{"formula": "ordered Ga₀.₂₅Al₀.₇₅P", "sg": "P4̄3m", "case": "Si_Al, atomically ordered alloy, each species in equilibrium with its pure elemental phase", "xc": "rev-vdW-DF2 with HSE06 band edges", "remark": "not checked against measurements", "E_form (EF at midgap) [eV]": 1.00, "q minimizing the formation energy E_f(q) at EF = Eg/2 above the VBM [e]": 1}